{"formula": "ZrN", "sg": "Fm-3m", "case": "in tension along [210], other stresses relaxed", "xc": "r2SCAN", "transverse strain perpendicular to the loading direction and to [001] at 15% tensile strain [%]": -3.9, "transverse strain perpendicular to the loading direction and to [001] at 17.5% tensile strain [%]": -4.3, "transverse strain perpendicular to the loading direction and to [001] at 20% tensile strain [%]": -4.7}
{"formula": "SiHCl3* on Si-terminated CoSi2(111) precovered with 16.1 Si*/nm²", "case": "slab area 1.12 × 10⁻¹⁴ cm² per cell", "xc": "rev-vdW-DF2", "remark": "this method missed its lab check on clean surfaces", "adsorption energy E_ads (negative = bound) [eV]": -0.36, "change in adsorbate binding energy from the clean surface (positive = weakened, negative = strengthened) [eV]": 0.03}
{"formula": "an extra Ni atom in amorphous Nb2O5", "case": "charge +1, Fermi level at mid-gap, mean over cells' lowest sites", "xc": "DD-PBE0 on r2SCAN geometries", "remark": "not checked against measurements; a learned potential made the glass; charge or spin leaves the guest in some cells; the glass settled further in some cells", "solution energy relative to an isolated Ni atom [eV]": -4.31}
{"formula": "4H-SiC", "sg": "P63mc", "case": "C on Si's site next to interstitial C, 4H polytype, charge +1, spin 1/2, on the quasi-cubic site of Si, about Cs symmetry, nucleus: C with 1 C at 1.52 Å and 3 Si at 1.88 to 1.98 Å, 1.52 Å from the atom with the most spin, mean of 2 alike", "xc": "HSE06", "¹³C hyperfine tensor eigenvalue with the smallest absolute value [MHz]": -7.83, "intermediate-magnitude principal value of the ¹³C hyperfine tensor [MHz]": -17.6, "largest-magnitude principal value of the ¹³C hyperfine tensor [MHz]": -19.3, "core spin-polarisation contribution to the ¹³C Fermi contact term [MHz]": -0.69}
{"formula": "N DB (backed by 2 Ga + 1 Al) near the Al2O3/Al0.25Ga0.75N(0001) interface", "case": "1.1 Å into the Al0.25Ga0.75N from interface 2, the N face, (000-1), of Al0.25Ga0.75N against Al2O3, total charge 0, reaction: N-H → bare N + H on a nearby anion", "xc": "r2SCAN", "remark": "one path at one site in one model; the end is hardly a minimum; only H's modes are counted, with one too many at the saddle; not checked against measurements", "zero-point energy contribution to the forward reaction barrier for hydrogen (¹H) [eV]": -0.142, "ZPE correction to Ea,fwd with D in place of H [eV]": -0.101, "zero-point correction to the reverse barrier with hydrogen [eV]": -0.113, "ΔZPE‡_rev (D) [eV]": -0.080, "zero-point energy of the products minus that of the reactants, with hydrogen [eV]": -0.029, "zero-point energy contribution to ΔE of reaction, with deuterium [eV]": -0.020}
{"formula": "ceria (CeO2)", "sg": "Fm-3m", "case": "Be on Ce's site", "xc": "r2SCAN", "dNN(Be–O) at q = +4 [Å]": 1.57, "Be displacement from the ideal lattice site, charge state +4 [Å]": 1.02, "dNN(Be–O) at q = +3 [Å]": 1.60, "Be displacement from the ideal lattice site, charge state +3 [Å]": 0.99, "dNN(Be–O) at q = +2 [Å]": 1.62, "Be displacement from the ideal lattice site, charge state +2 [Å]": 0.94}
{"formula": "W vacancy (V_W) close to the interface between amorphous HfO2 and the underlying monolayer WSe2", "case": "z = 3.2 Å into the ML WSe2 from interface 1, site with 6 Se nearest neighbours", "xc": "HISS", "remark": "one site in one model; a metastable level in HSE06; the carrier is trapped on other atoms nearby; not converged with the cell's size; a broken-symmetry spin state; the same calculation in HSE06 missed its lab check", "energy separation from the monolayer WSe2 VBM up to the (-3/-4) transition level [eV]": 0.93}
{"formula": "RuAl/Hf0.5Zr0.5O2/RuAl capacitor (polar Pca2_1 (001) film, (110) electrodes, short-circuited)", "case": "8 cation planes thick, ordered alloy, CsCl-type RuAl strained to fit the film, abrupt single-domain model, polarization counted from cubic fluorite, with 1 O added for each outermost cation at its top interface, polarized toward the top interface", "xc": "TASK on r2SCAN+rVV10 geometries", "remark": "not checked against measurements", "top-interface CBO shift from the stoichiometric-interface value [eV]": -0.19}
{"formula": "the aqueous oxidation of the Si-Si bond of SiH2(SiH3)-SiH3 (a cluster model of silicon) by H2O2", "case": "1 further explicit water, etchant at 1 mol/L, an alternative to the lowest path found, one-step oxidation", "xc": "r2SCAN-D4/SMD//B3LYP-D4", "remark": "this method missed its lab check", "largest free energy barrier at 25 °C measured from the reactants or any preceding minimum [kJ/mol]": 118.7}
{"formula": "orthorhombic TiSi2 (titanium disilicide)", "sg": "Fddd, #70", "case": "free-standing 1.24 nm thick (111) film, axes labelled so that a is shortest and c longest, 20-layer slab, both surfaces Si-terminated, cut plane 0.28 Å above the next Si layer, 4.4 N atoms/nm² in an ordered overlayer on the upper surface, T = 300 K, transport along [1-10], atomic-sphere projection", "xc": "r2SCAN", "relative contribution of adsorbed nitrogen to the ballistic conductance [%]": 2.9, "fraction of the ballistic conductance carried by layer 1 from the top (Si) [%]": 1.8, "fraction of the ballistic conductance carried by layer 2 from the top (Si) [%]": 2.3, "fraction of the ballistic conductance carried by layer 3 from the top (Si) [%]": 1.5, "fraction of the ballistic conductance carried by layer 4 from the top (Ti) [%]": 10.5, "fraction of the ballistic conductance carried by layer 5 from the top (Ti) [%]": 14.6}
{"formula": "amorphous indium-gallium oxide (1:2 In:Ga)", "case": "O atom (bonded to 3 Ga at 1.84 to 1.88 Å), quenched, defect-free, sample ID 4", "xc": "r2SCAN with semicore states", "remark": "such values missed their lab check; a learned potential made the glass", "¹⁷O QCC (C_Q) [MHz]": 5.75}
{"formula": "gas-phase dissociative ionization e⁻ + SnCl2(NMe2) → SnCl2 + NMe2⁺ (rearranged) + 2 e⁻", "xc": "PBE0-D3(BJ)//ωB97X-D3(BJ)", "remark": "not checked against measurements", "0 K thermochemical threshold energy [eV]": 6.94}
{"formula": "cubic Zn4SeS3", "sg": "P-43m, #215", "case": "Ir_Zn center, atomically ordered alloy, growth limit most favourable to defect formation, iridium and zinc chemical potentials of 0 and -1.08 eV, respectively, measured from the elements", "xc": "r2SCAN with HSE06 band edges", "remark": "an unsure finite-size correction; not checked against measurements", "formation energy (charge +3, Fermi level at VBM) [eV]": 1.18}
{"formula": "amorphous gallium-zinc oxide (2:1 Ga:Zn)", "case": "Zn atom (bonded to 3 O and 1 H; to 4 O without the defect; 1.90 Å from the defect) at an O vacancy with one H 4.1 Å away (charge -1; as H on metal; the missing O was bonded to 2 Ga and 1 Zn; the metals nearest to the vacant site are Zn at 1.3 Å, Ga at 1.4 Å, Ga at 2.5 Å, Ga at 3.3 Å and Ga at 3.7 Å)", "xc": "HSE06 on r2SCAN geometries", "remark": "such values missed their lab check; a learned potential made the glass; metals trap two of the electrons; includes a lasting rearrangement of the glass", "QCC C_Q for Zn-67 [MHz]": 37.5}
{"formula": "quartz (silica)", "sg": "P3221, #154", "case": "F_i-Hf_Si, spin magnetic moments of 0 and 1 μB in charge states +1 and 0, respectively, metastable in charge state +1", "xc": "r2SCAN", "remark": "the same atoms are lower as another defect; one vibration describes it poorly; one charge would lose its carrier to a band; such values missed their lab check", "effective vibrational quantum ħΩ at charge +1 along the generalized coordinate Q between charge states +1 and 0 [meV]": 26, "Huang–Rhys factor on the q = 0 potential energy surface, starting from the q = +1 structure": 140, "effective vibrational quantum ħΩ at charge 0 along the generalized coordinate Q between charge states +1 and 0 [meV]": 24, "emission linewidth at 0 K for electron capture by the +1 charge state [eV]": 0.97}
{"formula": "defect complex of C_O and H near the interface of amorphous HfO2 on amorphous InGaZnO4", "case": "in the amorphous InGaZnO4, 0.9 Å away from interface 1", "xc": "HISS", "remark": "one site in one model; includes a wider rearrangement of the stack; not checked against measurements", "E_bind of H (isolated-atom reference, positive = stable against loss of the atom), same charge +2 with and without the atom [eV]": 0.98, "E_bind of H (isolated-atom reference, positive = stable against loss of the atom), same charge +1 with and without the atom [eV]": 2.33, "E_bind of H (isolated-atom reference, positive = stable against loss of the atom), same charge 0 with and without the atom [eV]": 1.57, "E_bind of H (isolated-atom reference, positive = stable against loss of the atom), same charge -1 with and without the atom [eV]": 4.32}
{"formula": "antipolar o-HfO2 (Pbca) with 6.25% of cation sites occupied by Y and 6.25% by Ta", "case": "in-plane cell vectors of the polar phase's (001) plane scaled by +2% biaxial strain, own orientation of lowest energy, one special quasi-random Hf28Y2Ta2O64 cell", "xc": "r2SCAN+rVV10", "ECN of O": 3.4, "average length of bonds to O [Å]": 2.144}
{"formula": "hydroxylated wurtzite ZnO(0001), with 5.6 bridging OH per nm²", "case": "reaction O-SnCl3* + H2O → O-SnCl2(OH)* + HCl (co-reactant's ligand exchange; following O-H* + SnCl4 → O-SnCl3* + HCl; the grafted Sn is bonded to one O and one OH of the surface), 1.08 nm² cell", "xc": "transition-state theory on rev-vdW-DF2//r2SCAN+rVV10", "remark": "r2SCAN+rVV10 missed its lab check on barriers; a higher saddle may lie on the way; the barrier may be largely the molecule's release from another site; the polar slab has an unscreened field; the products lie above the transition state; the saddle may be that of another motion", "log10 of the number of barrier crossings per second per free site from the gas at 1 Torr, 300 °C": 1.0, "log10 of the number of barrier crossings per second per free site from the gas at 1 Torr, 400 °C": 1.2, "log10 k_ads→TS (k in s⁻¹) at 100 °C": -4.5, "log10 k_ads→TS (k in s⁻¹) at 200 °C": -0.6, "log10 k_ads→TS (k in s⁻¹) at 300 °C": 2.0, "log10 k_ads→TS (k in s⁻¹) at 400 °C": 3.8}
{"formula": "amorphous HfO2 on monolayer WS2", "case": "O atom (bonded to 3 Hf at 1.97 to 2.20 Å; 2.1 Å from the defect's centre; 3.3 Å into the amorphous HfO2 from the interface) at an O vacancy (charge 0; 4.2 Å into the amorphous HfO2 from the interface) in a stack", "xc": "r2SCAN ΔSCF on HSE06+D3(BJ) geometries", "remark": "atoms' shifts narrowly missed their lab check; one small model of the interface", "oxygen 1s binding energy minus its average over the interior of the amorphous HfO2 lacking the defect [eV]": 0.18}
{"formula": "clean Si(001)-2×1", "case": "band of the antisymmetric deformation of GeH3 bonded to Si (2 modes per cell) at the reacting site after the step GeH4(g) → GeH3* + H* (at the two atoms of one dimer (bare Si and bare Sn)), 2.4 nm² cell", "xc": "r2SCAN+rVV10", "remark": "the product may have lower forms", "minimum harmonic wavenumber among the band's modes [cm-1]": 873, "highest harmonic normal-mode frequency within the band [cm-1]": 878}
{"formula": "SiBr3CH3 adsorbate on Mo5Si3(110), Si-terminated", "xc": "r2SCAN+rVV10//rev-vdW-DF2", "remark": "the same calculation in rev-vdW-DF2 missed its lab check on binding energies; an adsorbed state has a lower form, perhaps behind a barrier", "harmonic-oscillator adsorption free energy at 10 Pa, 200 °C [eV]": 0.78, "harmonic-oscillator adsorption free energy at 10 Pa, 300 °C [eV]": 1.04, "harmonic-oscillator adsorption free energy at 10 Pa, 400 °C [eV]": 1.29}
{"formula": "oxygen vacancy close to the interface between amorphous SiO2 and (010) β-Ga2O3", "case": "site with 3 Ga nearest neighbours, 0.9 Å into β-Ga2O3 from interface 1", "xc": "HSE06", "remark": "one site in one model; this method missed its lab check", "ε(+2/0) − E_VBM(β-Ga2O3) [eV]": 2.85, "transition level below conduction band of β-Ga2O3 (+2/0) [eV]": 1.35, "(+2/0) charge transition level above the VBM of amorphous SiO2 [eV]": 3.37, "energy from the +2/0 transition level up to the amorphous SiO2 CBM [eV]": 4.10}
{"formula": "amorphous gallium-zinc oxide (1:1 Ga:Zn)", "case": "O atom (bonded to 3 Zn at 1.88 to 1.94 Å), quenched, defect-free, sample ID 8", "xc": "LAK on r2SCAN geometries", "remark": "such values missed their lab check; a learned potential made the glass", "¹⁷O QCC (C_Q) [MHz]": 5.47}
{"formula": "cubic Cu (copper)", "sg": "Fm-3m, #225", "case": "kink in the step along [1-10] on the (110) surface, non-reconstructed (10 11 -2) vicinal model, 10.1 Å between kinks, 9.4 Å terraces", "xc": "LDA on rescaled PBEsol geometries", "remark": "the same calculation in r2SCAN+rVV10 missed its lab check; not converged with the slab's thickness or the k-mesh", "energy cost of forming a single kink [meV]": 180, "inverse linear density of thermal kinks estimated at 25 °C with no kink–kink interaction [nm]": 140, "inverse linear density of thermal kinks estimated at 200 °C with no kink–kink interaction [nm]": 11, "inverse linear density of thermal kinks estimated at 400 °C with no kink–kink interaction [nm]": 3.1}